Computed values

dicalcium aluminate (Immm)
functional: r²SCAN
effective mass of electrons: 0.51 m_e